DFT results

Compound	Case	Functional	Remark	Closest approach of the projectile to any Si atom [Å]	Greatest recoil energy of any of the slab's Si atoms [eV]
clean Si(100)-p(2×2) with buckled dimers	one impact of a neutral 50 eV Ar atom, normal incidence aimed 1.31 Å from one Si and 0.90 Å from another, these lying 0.7 Å and 1.4 Å below the top respectively, slab at 0 K	r2SCAN molecular dynamics	one trajectory, not a mean	1.46	26.29